Compound & Space group & Method & Remark & Energy of formation [eV/atom] \\
\hline
K₂LaBiS₄ (potassium lanthanum bismuth sulfide) & P2/m, #10 & DFT-HSE06 & - & -1.46 \\
Cd6HfO8 & Fm-3m & SevenNet-0 (machine-learned potential) & - & -1.51 \\
SrCaAgP (strontium calcium silver phosphide) & F4̄3m, #216 & DFT-HSE06 & - & -0.64 \\
intermetallic Ti₄WCo₅ & P4/mmm, #123 & DFT-PBEsol & - & -0.29 \\
AgCuAl₂Se₄ (silver copper aluminum selenide) & I4̄, #82 & LAK & doubtful: it includes the strain energy of another functional's geometry & -0.74 \\
MnPdCuGe₂ (manganese palladium copper germanide) & I4̄m2, #119 & LAK & doubtful: it includes the strain energy of another functional's geometry & 0.01 \\
YSc₂In₂N₅ (yttrium scandium indium nitride) & Imm2, #44 & rev-vdW-DF2 & doubtful: it includes the strain energy of another functional's geometry & -1.14 \\
B2 VRu & Pm-3m & SCAN+rVV10 & - & -0.34 \\
ordered K₀.₅Na₀.₅MgAs & P4mm, #99 & MACE-MPA-0 (machine-learned potential) & - & -0.65 \\
Rh₂ZnSi (rhodium zinc silicide) & P4/mmm, #123 & MACE-MPA-0 (machine-learned potential) & - & -0.70 \\
LiZnCl₃ (lithium zinc chloride) & Cmc2₁, #36 & DFT (LDA) & doubtful: it includes the strain energy of another functional's geometry & -1.57 \\
Cu₂HgTiS₄ (copper mercury titanium sulfide) & I4̄2m, #121 & PET-MAD-S 1.6 (machine-learned potential) & - & -0.74 \\
intermetallic Cd₃TiRh₄ & P4/mmm, #123 & DFT-PBEsol & - & -0.32 \\
intermetallic RhPtCuAl & Pmmm, #47 & DFT-HSE06 & - & -0.77 \\
InPS₂Se₂ & C2, #5 & DFT (LDA) & doubtful: it includes the strain energy of another functional's geometry & -0.32 \\
intermetallic Ca₃In₂Al & P4/mmm, #123 & DFT-r2SCAN & - & -0.45 \\
Ga₂S₂Te & Cc, #9 & vdW-DF-cx & - & -0.57 \\
intermetallic Ti₄Ru₃Ag & Pmmm, #47 & MS0 & doubtful: it includes the strain energy of another functional's geometry & -0.59 \\
LiBaAlSb₂ (lithium barium aluminum antimonide) & I4̄m2, #119 & PET-OMat-S (machine-learned potential) & - & -0.67 \\
Y₂C₃N₆ & C2/m, #12 & SG4 & doubtful: it includes the strain energy of another functional's geometry & -0.79 \\
TiNb₃Mo₂C₃ (titanium niobium molybdenum carbide) & P3m1, #156 & revTPSS & doubtful: it includes the strain energy of another functional's geometry & -0.50 \\
ZrMoC2 & R3m & r2SCAN+SOC & - & -0.53 \\
AgSeO₄ & P1̄, #2 & DFT-PBEsol & - & -0.44 \\
CsLiSnBr4Cl2 & C2 & rev-vdW-DF2 & - & -1.40 \\